Simulation summary

| compound | space group | system | theory | remark | result |
|---|---|---|---|---|---|
| HF on β-Si₃N₄(0001) with 6.0 Cl and 6.0 NH per nm² | - | coverage 0.67 per nm², reacted: split into F (on Si) and HCl (with Cl from the surface, unbound), 1 F-H bond opened | ωB97M-V//r2SCAN+rVV10 | not checked against measurements; other products may be lower | reactive adsorption energy from the gas (negative if exothermic) -0.79 eV |
| decomposition of adsorbed cyclo[CH(SiH₃)CHCHCHCH] to adsorbed cyclo[CH(SiH₂)CHCHCHCH] and adsorbed H on Si-terminated RhSi(011) (MnP structure type, cell axes b < a < c) | - | - | harmonic transition-state theory on RPBE//rev-vdW-DF2 | a pose with a barely broken bond is lower; the barrier may be too low, as DFT didn't follow the whole path; it probably has a faster way to split | log10 of the forward rate coefficient in s⁻¹ at 200 °C 11.8; log10 of the forward rate coefficient in s⁻¹ at 300 °C 12.1; log10 of the forward rate coefficient in s⁻¹ at 400 °C 12.3 |
| amorphous organosilicate dielectric (SiCOH) with a CH₂ bridge fraction of 0.25 (model composition Si₃₂C₁₆O₄₈H₃₂) | - | one N2 molecule, site: bottleneck of one cell, ring atoms: 7 Si, 1 C, 6 O, center to nearest atom of undisturbed glass: 1.53 Å, closest contact: N–H 2.38 Å | r2SCAN+rVV10 | the glass is a bond-switching model; the top is approximate, as no saddle converged | hop length d over the migration barrier 5.6 Å; maximum host-atom displacement between the endpoints of the migration step 0.6 Å; ΔE‡ for that one hop from the shallower to the deeper site (coarser settings) 0.46 eV; barrier height of that single hop above the lower of its two minima, at coarser numerical settings 1.15 eV |
| clean Mo(110) | - | reaction MoCl5 → MoCl4* + Cl* at a full inhibitor layer of HCOOH (bound by HCOOH → CHO2* + ½ H2; 7.2 per nm²), less one molecule per cell,, supercell area 1.54 nm², p_gas = 10 Pa | transition-state theory on rev-vdW-DF2//r2SCAN+rVV10 | not checked against measurements; a product has no bond to the surface, and might desorb; from a constrained structure, not a true saddle; the inhibitors move aside, over an unknown barrier; the product can fall back, so it assumes a further step that takes 1 s; with estimated vibrations | log10 of the net turnover frequency in s⁻¹ at 250 °C, neglecting competing reactions -5.2; log10 of the net turnover frequency in s⁻¹ at 400 °C, neglecting competing reactions -4.1; log10 of the net turnover frequency in s⁻¹ at 550 °C, neglecting competing reactions -5.3 |
| the reaction SiCl2F* → SiClF* + Cl* on Si-terminated tetragonal WSi2(112) | - | - | harmonic transition-state theory on optB88-vdW//rev-vdW-DF2 | the same calculation in rev-vdW-DF2 missed its lab check on barriers; the saddle has no imaginary mode on a rigid slab; the surface itself rearranges | log10 of the forward rate coefficient in s⁻¹ at 200 °C 9.7; log10 of the forward rate coefficient in s⁻¹ at 300 °C 10.2; log10 of the forward rate coefficient in s⁻¹ at 400 °C 10.5; log10 of the reverse reaction rate per site in s⁻¹ at unit coverages and 300 °C 8.0 |
| heavily B-doped 4H-SiC (P6_3mc) with 2.78% substitution on the C sublattice (1.3×10²¹ cm⁻³) | - | neutral impurity under periodic boundary conditions, cubic-like (k) site surrounded by 4 Si, site-symmetry group 3m, cell held at the undoped r2SCAN lattice, without spin-orbit coupling | TASK on r2SCAN geometries | not checked against measurements; another form is close in energy, and other methods may prefer it; its carriers are neither clearly free nor bound; the valence band edge is ill-defined | shift of the lowest minority-spin VBM-derived level upon doping -0.237 eV; host VBM character of the lowest VBM-derived minority-spin level 47 %; energy shift on doping of the second-lowest component of the split valence band maximum in the minority-spin channel 0.493 eV; spectral weight of the next-to-lowest minority-spin level formed by the splitting of the top of the valence band 50 % |
| a free-standing (001) film of 8 cation layers cut from polar orthorhombic (Pca21) ZrO2 | - | polar axis c, 1×2 cell, with 1 × (O²⁻ added on the positive face and O²⁻ taken off on the negative face) per 53 Å² cell | r2SCAN+rVV10 | not checked against measurements | mean metal–ligand bond distance ⟨d⟩ in metal layer 7 numbered from the positive polar face 2.139 Å; mean metal–ligand bond distance ⟨d⟩ in metal layer 8 numbered from the positive polar face 2.080 Å |
| amorphous HfO₂/amorphous SiO₂ stack sandwiched between TiN(001) electrodes with 1.7 additional oxygen atoms/nm² | - | Ti atom (bonded to 5 N at 1.98 to 2.12 Å; in the electrode's outer plane against the amorphous SiO2) in a stack | DFT-r2SCAN | one small model of the interface | ground-state Bader charge of Ti 1.88 e |
| a-SiO₂ slab with 4.1 surface OH per nm² | - | diethylzinc adsorbed on a full inhibitor layer of (dimethylamino)trimethylsilane (bound by SiMe3(NMe2) + H* → SiC3H9* + C2H7N; 2.8 per nm²), supercell area 1.45 nm², p_gas = 10 Pa | transition-state theory on HSE06-D3(BJ)//r2SCAN+rVV10 | not checked against measurements; one patch of a glass that a learned potential made; the slab has a lower form; with estimated vibrations | log10 of the equilibrium fractional coverage of the molecular (non-dissociated) precursor state at 250 °C, ignoring its reactions -8.1 |
| tetragonal Pt₈In₂As | P4/mmm | geometry optimized at the r²SCAN level | r2SCAN+SOC + Boltzmann transport with a constant relaxation time | the same calculation in r2SCAN missed its lab check on Hall coefficients for a constant mean free path | ordinary low-field Hall coefficient R_H for B ∥ a at 295 K (negative for electrons) 5.13 ×10⁻¹⁰ m³/C; ordinary weak-field Hall coefficient at 295 K with the field along the c axis (negative for electron-like carriers) 10.0 ×10⁻¹⁰ m³/C; ordinary R_H at 295 K (low-field limit, directional average, negative if electron-like) 6.77 ×10⁻¹⁰ m³/C |
| cubic ruthenium monosilicide | Pm3̄m | Cl diffusing interstitially, Cl₂ atmosphere at 1 bar, treated as a dilute solid solution with no compound precipitation | RPBE + harmonic transition-state theory on rescaled r2SCAN geometries and vibrations | not checked against measurements; the small cell strains the interstitial, raising its energy; the small cell strains the saddle, raising its energy | base-10 logarithm of the permeability in atoms per meter per second at 100 °C -107.0; base-10 logarithm of the permeability in atoms per meter per second at 400 °C -51.5; base-10 logarithm of the permeability in atoms per meter per second at 800 °C -25.6 |
| antipolar orthorhombic (Pbca) ZrO2 with Sr on 6.25% of the cation sites and compensating vacancies on 3.12% of the O sites, with the dopants filling adjacent cation planes in turn, normal to the polar phase's c axis | - | no external stress, supercell composition Zr₃₀Sr₂O₆₂ | r2SCAN+rVV10 | not checked against measurements | calculated E_gap (counting any defect levels) 4.11 eV |
| TiN (100), bare | - | reaction [C5H7O2]* + Mo(C6H6)2 → [C5H7O2]Mo(C6H6)* + C6H6 at a full inhibitor layer of acetylacetone (enol) (bound by Hacac → C5H7O2* + ½ H2; 3.4 per nm²), supercell area 1.78 nm², p_gas = 10 Pa | transition-state theory on optB88-vdW//r2SCAN+rVV10 | not checked against measurements; a higher saddle may lie on the way; a spectator ligand has slipped on or left its metal; a structure isn't fully relaxed; an unconfirmed saddle; with estimated vibrations | log10 of the reaction probability per impingement at T = 250 °C -35.3 |
| hcp caesium | - | geometry optimized at the r²SCAN level | DFT-r2SCAN | - | resistivity–mean free path product for transport along a, constant-λ approximation 32.0 ×10⁻¹⁶ Ω m²; resistivity–mean free path product for transport along c, constant-λ approximation 31.7 ×10⁻¹⁶ Ω m²; ρ×λ figure of merit (constant mean free path, from the isotropic average of the conductivity tensor) 31.9 ×10⁻¹⁶ Ω m² |
| HCN* dissociation to CN* + H* on the Ti₅Si₃(0001) surface exposing both Si and Ti | - | - | rev-vdW-DF2 | not checked against measurements; the program warned about an electronic state | ΔE_rxn (species adsorbed separately) -0.12 eV |
| gaseous TiHCl2 | - | name: dichlorohydridotitanium | PBE0-D3(BJ)//ωB97X-D3(BJ) | not checked against measurements | first vertical ionization energy 9.14 eV; vertical EA 1.54 eV; adiabatic EA 1.81 eV; vertical electron detachment energy of the anion 2.18 eV |